First-principles data

monoclinic CsBa2SnS4Cl (P2_1/c) was studied in r2SCAN, of the electrons alone, at long wavelengths, where its birefringence equals 0.033 and its refraction index equals 2.040.
monoclinic RbCl5 (Cm) was studied in r2SCAN, of the electrons alone, at long wavelengths, where its birefringence equals 0.447 and its refraction index equals 1.751.
Within r2SCAN, of the electrons alone, at long wavelengths, orthorhombic RbKPdTe2 (Pmmn) is found to have a birefringence of 1.307 and a refraction index of 2.617.
monoclinic Ta2O3BrCl3 (C2/m) was studied in r2SCAN, of the electrons alone, where its birefringence equals 0.205 and its refraction index equals 1.955.
Within HSE06, of the electrons alone, at long wavelengths, TlScO2 (R-3m) is found to have a birefringence of 0.498 and a refraction index of 2.741.
Within r2SCAN, of the electrons alone, at long wavelengths, tetragonal Na3(BF4)F2 (I-4) is found to have a birefringence of 0.000 and a refraction index of 1.337.
orthorhombic HgIF (Pmmn) was studied in r2SCAN, of the electrons alone, where its birefringence equals 0.712 and its refraction index equals 2.231.
Within r2SCAN, of the electrons alone, orthorhombic Tl2P2S6 (Immm) is found to have a birefringence of 0.237 and a refraction index of 2.414.